{"compound": "O vacancy with added N near the interface of amorphous Al₂O₃ on β-Ga₂O₃(-201)", "system": "0.7 Å from interface 2 on the amorphous Al₂O₃ side", "method": "HISS", "remark": "one site in one model; a lower structure may be missing; includes a wider rearrangement of the stack; an unsure charge correction; not checked against measurements", "passivation reaction energy (negative if exothermic) exchanging atoms with N2 molecules (Fermi level at mid-gap of β-Ga2O3) [eV]": 3.21, "passivation reaction energy (negative if exothermic) from NH3, releasing 3/2 H2 (Fermi level at mid-gap of β-Ga2O3) [eV]": 4.43}
{"compound": "O vacancy plus N close to the interface between monoclinic-phase HfO₂(001) and amorphous SiO₂", "system": "0.6 Å from interface 1 on the amorphous SiO₂ side", "method": "r2SCAN", "remark": "one site in one model; not checked against measurements", "passivation reaction energy (negative if exothermic) exchanging atoms with N2 molecules (Fermi level at mid-gap of monoclinic HfO2) [eV]": 1.22, "passivation reaction energy (negative if exothermic) from NH3, releasing 3/2 H2 (Fermi level at mid-gap of monoclinic HfO2) [eV]": 2.21}